Computed values

| formula | system | method | remark | lg of the substrate-to-substrate uptake rate ratio, Mo(110) divided by La2O3, T = 250 °C | lg of the substrate-to-substrate uptake rate ratio, Mo(110) divided by La2O3, T = 400 °C | lg of the substrate-to-substrate uptake rate ratio, Mo(110) divided by La2O3, T = 550 °C |
|---|---|---|---|---|---|---|
| bare Mo(110) versus hydroxylated hexagonal La2O3(0001), with 10.0 OH per nm² | initial uptake of MoO2Cl2 with no inhibitor, at 10 Pa precursor | transition-state theory on r2SCAN+rVV10 (no better than guessing on published processes) | this method missed its lab check on sticking probabilities; first steps on ideal surfaces, not a film's selectivity; the slab has a lower form; this approach missed its lab check on selectivity; uptake on La2O3 may be too high; uptake on Mo(110) may be too high | 0.0 | 0.0 | 0.5 |